{"compound": "Ga₂Fe₅B₂ (110) surface", "space_group": "#64", "system": "top layer half a layer of Fe, then Fe and B", "method": "r2SCAN meta-GGA", "surface energy [J/m²]": 1.9}
{"compound": "Pr3RuI3", "space_group": "P21/m", "system": "(100) surface, ending in I over I and Pr", "method": "r²SCAN+rVV10", "surface energy [J/m²]": 0.3}
{"compound": "BaSb₃ (110) surface", "space_group": "#12", "system": "top layer Sb, then Ba", "method": "r²SCAN+rVV10", "surface energy [J/m²]": 0.7}
{"compound": "Hf₃Ca₂O₈ (110) surface", "space_group": "#12", "system": "top layer O, then O and Ca", "method": "r2SCAN meta-GGA", "surface energy [J/m²]": 1.2}
{"compound": "YGe₂ (110) surface", "space_group": "#65", "system": "top layer half a layer of Ge, then Ge and Ge", "method": "r2SCAN meta-GGA", "surface energy [J/m²]": 1.1}
{"compound": "C1b RhMnSb (100) surface", "system": "top layer half a layer of Rh, then MnSb", "method": "r2SCAN meta-GGA", "surface energy [J/m²]": 1.4}
{"compound": "half-Heusler IrMnSb (110) surface", "space_group": "#216", "system": "top layer IrMnSb, then IrMnSb", "method": "r2SCAN meta-GGA", "surface energy [J/m²]": 1.3}
{"compound": "Hf3GaN", "space_group": "Cmcm", "system": "(010) surface, ending in half a plane of Ga over 2 Hf", "method": "r2SCAN meta-GGA", "surface energy [J/m²]": 2.2}
{"compound": "TaH (110) surface", "space_group": "#66", "system": "top layer half a layer of Ta, then TaH₂", "method": "r2SCAN meta-GGA", "surface energy [J/m²]": 2.5}
{"compound": "Al₂Y₅Sb (101) surface", "space_group": "#140", "system": "top layer half a layer of Y, then Y and Al", "method": "r2SCAN meta-GGA", "surface energy [J/m²]": 1.2}
{"compound": "RuHoSi (100) surface", "space_group": "#62", "system": "top layer Ho, then Ru", "method": "r2SCAN meta-GGA", "surface energy [J/m²]": 1.9}
{"compound": "RbNdW2O8", "space_group": "C2/c", "system": "(110) surface, ending in O over 2 O", "method": "r2SCAN meta-GGA", "surface energy [J/m²]": 0.7}
{"compound": "AgPt₂Ni (101̄1) surface", "space_group": "#166", "system": "top layer half a layer of Ag, then Pt", "method": "r2SCAN meta-GGA", "surface energy [J/m²]": 1.7}
{"compound": "MgB₂C₂ (112) surface", "space_group": "#64", "system": "top layer half a layer of B₄C₂, then C", "method": "r2SCAN meta-GGA", "surface energy [J/m²]": 1.9}
{"compound": "CaCu2P2", "space_group": "I4/mmm", "system": "(103) surface, ending in Cu over P", "method": "r2SCAN meta-GGA", "surface energy [J/m²]": 0.4}
{"compound": "cubic HoH₂ (100) surface", "system": "top layer half a layer of Ho, then 2 H", "method": "r2SCAN meta-GGA", "surface energy [J/m²]": 2.1}
{"compound": "Fe3Co4Ge2", "space_group": "P-3m1", "system": "(01-13) surface, ending in Fe3Co4Ge2 over Fe3Co4Ge2", "method": "r2SCAN meta-GGA", "surface energy [J/m²]": 2.0}
{"compound": "Pd₅Ca (101̄1) surface", "space_group": "#191", "system": "top layer half a layer of Pd, then Pd and CaPd₂", "method": "r2SCAN meta-GGA", "surface energy [J/m²]": 1.5}
{"compound": "SrSnP₂O₈ (201̄) surface", "space_group": "#15", "system": "top layer half a layer of Sr, then O", "method": "r2SCAN meta-GGA", "surface energy [J/m²]": 0.9}
{"compound": "PdK₂Cl₄ (110) surface", "space_group": "#123", "system": "top layer half a layer of K, then Cl", "method": "r²SCAN+rVV10", "surface energy [J/m²]": 0.4}
{"compound": "SnSCNF (011) surface", "space_group": "#62", "system": "top layer Sn, then NF", "method": "r²SCAN+rVV10", "surface energy [J/m²]": 0.2}
{"compound": "Ni2In3", "space_group": "P-3m1", "system": "(0001) surface, ending in In over Ni", "method": "r2SCAN meta-GGA", "surface energy [J/m²]": 1.2}
{"compound": "In₄Pd₂Sc (001) surface", "space_group": "#123", "system": "top layer half a layer of Pd, then 2 In", "method": "r2SCAN meta-GGA", "surface energy [J/m²]": 1.1}
{"compound": "half-Heusler BiPdYb (110) surface", "system": "top layer BiPdYb, then BiPdYb", "method": "r²SCAN+rVV10", "surface energy [J/m²]": 1.1}